Computed values

compound & symmetry & case & theory & remark & result \\
\hline
orthorhombic Y$_2$IrSi & Amm2, No. 38 & -2% uniaxial strain along [001] & HSE06 hybrid DFT & without LO-TO splitting & highest optical phonon frequency at Γ 338 1/cm \\
rhombohedral YScSb$_2$ & R-3m, No. 166 & - & r2SCAN meta-GGA & without LO-TO splitting & highest optical phonon frequency at Γ 227 1/cm \\
HgRhNiIn & F-43m & - & r2SCAN meta-GGA & - & D(E) averaged from about 0.2 eV below to about 0.2 eV above E$_F$ 0.611 states/eV per atom; ⟨v$_F$⟩ 4.678 10⁵ m/s \\
Cs2NaGaCl6 & Fm-3m & - & GW (G0W0@r2SCAN) & - & calculated E$_g$^dir 5.815 eV \\